Calculated properties

With LDA, we obtain for trigonal Ni2CoCuIn2 (space group P3m1) (+3% (0001) biaxial strain) a near-Fermi-level density of states (DOS, window half-width ≈ 0.2 eV) of 0.710 states/eV per atom, a DOS spin polarization near EF of -4.85 % and a maximum site-projected spin moment of 0.459 μ_B.

With HSE06, we obtain for trigonal PtHfMoS6 (space group P3m1) a near-Fermi-level density of states (DOS, window half-width ≈ 0.2 eV) of 0.095 states/eV per atom.